{"formula": "orthorhombic Al₄Cu₄Se₇S", "sg": "Imm2, no. 44", "xc": "GGA-PBEsol", "theoretical minimum vertical band gap [eV]": 0.713}
{"formula": "triclinic C₄Br₄S₃", "sg": "P1̄, no. 2", "xc": "HSE06+D3(BJ)", "theoretical minimum vertical band gap [eV]": 2.596}
{"formula": "YScTl2Se4", "sg": "P2/m", "xc": "WC", "theoretical minimum vertical band gap [eV]": 0.768}
{"formula": "trigonal SiSn", "sg": "P3m1, no. 156", "xc": "r²SCAN", "theoretical minimum vertical band gap [eV]": 0.516}
{"formula": "monoclinic MgSr₂O₂I₂", "sg": "C2/m, no. 12", "case": "+2% (001) biaxial strain, out-of-plane dimension fixed", "xc": "HSE", "theoretical minimum vertical band gap [eV]": 4.415, "strain energy E_s [meV atom⁻¹]": 6.185, "half-trace of the in-plane stress tensor (compression negative) [GPa]": 1.942}
{"formula": "monoclinic AlSF", "sg": "P2₁/m, no. 11", "xc": "rev-vdW-DF2", "theoretical minimum vertical band gap [eV]": 4.200}
{"formula": "NaScAsH", "sg": "P63mc", "case": "on the lattice of NaAlAsH", "xc": "HSE", "theoretical minimum vertical band gap [eV]": 2.470}
{"formula": "orthorhombic KNaNb₂O₆ (potassium sodium niobate)", "sg": "Amm2, no. 38", "xc": "HSE", "theoretical minimum vertical band gap [eV]": 3.973}
{"formula": "orthorhombic Pd₂CaSrO₆", "sg": "Amm2, no. 38", "case": "uniaxial [010] strain of -1.6%", "xc": "TASK", "theoretical minimum vertical band gap [eV]": 0.979}
{"formula": "triclinic C₃H₂₀Cl₂N₂O₅Pt", "sg": "P1̄, no. 2", "case": "at a pressure of 2 GPa", "xc": "r²SCAN+rVV10", "theoretical minimum vertical band gap [eV]": 2.385}
{"formula": "rhombohedral AlIn₅YN₇", "sg": "R3m, no. 160", "case": "under biaxial strain of +1% in the (0001) plane", "xc": "GW (G0W0@PBEsol)", "theoretical minimum vertical band gap [eV]": 1.107}
{"formula": "monoclinic Mg₆Te₅Se", "sg": "C2/m, no. 12", "case": "uniaxial [010] strain of -2.4%", "xc": "TPSSh", "theoretical minimum vertical band gap [eV]": 1.428}
{"formula": "TeSO4", "sg": "C2/c", "xc": "RS-DDH", "theoretical minimum vertical band gap [eV]": 5.566}
{"formula": "C8H6S2", "sg": "P21/c", "case": "-0.75% uniaxial strain along [001]", "xc": "DD-r²SCANH", "theoretical minimum vertical band gap [eV]": 4.846}
{"formula": "10H-zinc sulfide", "case": "sheared by +0.75% between the [112̄0] and [11̄00] axes", "xc": "GW (G0W0@r²SCAN)", "remark": "doubtful: the k-mesh, or the interpolation on it, may be too coarse", "theoretical minimum vertical band gap [eV]": 3.559, "experimental value": "unstrained ZnS (zincblende, F-43m): band gap 3.66 eV (300 K, direct)"}
{"formula": "NaLiBeGeSe4", "sg": "I-4", "case": "+1% uniaxial strain along [001]", "xc": "revTPSS", "theoretical minimum vertical band gap [eV]": 2.495}
{"formula": "trigonal SnGe₂O₆", "sg": "P3̄1m, no. 162", "xc": "DFT-LDA", "theoretical minimum vertical band gap [eV]": 1.753}
{"formula": "trigonal Zn₂CdCaO₄", "sg": "P3m1, no. 156", "xc": "r²SCAN+rVV10", "theoretical minimum vertical band gap [eV]": 1.161}
{"formula": "wollastonite-type calcium metagermanate", "case": "under biaxial strain of +0.8% in the (001) plane", "xc": "HSE", "theoretical minimum vertical band gap [eV]": 5.447}
{"formula": "monoclinic CuFeSr₂O₄", "sg": "C2/m, no. 12", "case": "at a pressure of 4.5 GPa", "xc": "HSE", "theoretical minimum vertical band gap [eV]": 2.530, "largest atomic spin magnetic moment [Bohr magnetons]": 2.639}
{"formula": "orthorhombic Ti₃SnPb₂O₉", "sg": "Cmmm, no. 65", "xc": "GGA-PBEsol", "theoretical minimum vertical band gap [eV]": 1.287}
{"formula": "Ga3Al2N3P2", "sg": "Cm", "xc": "HSE", "theoretical minimum vertical band gap [eV]": 1.091}
{"formula": "monoclinic AlGa₇As₂Sb₆", "sg": "Pm, no. 6", "case": "under biaxial strain of +2.4% in the (001) plane", "xc": "HSE", "theoretical minimum vertical band gap [eV]": 0.186}
{"formula": "orthorhombic SbNS₂Cl₆", "sg": "Immm, no. 71", "xc": "GW (G0W0@HSE06)", "theoretical minimum vertical band gap [eV]": 4.673}
{"formula": "monoclinic In₂Sc₂SeS₅", "sg": "Cm, no. 8", "xc": "B1WC", "theoretical minimum vertical band gap [eV]": 1.950}
{"formula": "BaSb3", "sg": "P21/c", "xc": "evGW@r²SCAN", "theoretical minimum vertical band gap [eV]": 1.155}
{"formula": "rhombohedral Pb₄Mg₃S₃Se₄", "sg": "R3m, no. 160", "case": "sheared by +2.25% between the [112̄0] and [0001] axes", "xc": "HSE", "theoretical minimum vertical band gap [eV]": 1.383}
{"formula": "cubic BiCoTi", "sg": "F4̄3m, no. 216", "xc": "PBE0", "theoretical minimum vertical band gap [eV]": 3.079}
{"formula": "trigonal HfZr₂S₂Se₄", "sg": "P3m1, no. 156", "case": "under biaxial strain of +0.75% in the (0001) plane", "xc": "LDA (VWN)", "theoretical minimum vertical band gap [eV]": 0.883}
{"formula": "hexagonal Te₂Se", "sg": "P6₃mc, no. 186", "case": "initially P63mc", "xc": "HSE06+D3(BJ)", "theoretical minimum vertical band gap [eV]": 0.868}
{"formula": "tetragonal SnLi₂MgS₄", "sg": "I4̄2m, no. 121", "xc": "DD-r²SCANH", "theoretical minimum vertical band gap [eV]": 4.131}
{"formula": "C28H24N2O4S4", "sg": "P-1", "case": "at 3 GPa", "xc": "HSE06+D3(BJ)", "theoretical minimum vertical band gap [eV]": 1.691, "directionally averaged hole effective mass (harmonic mean) [m_e]": 8.240}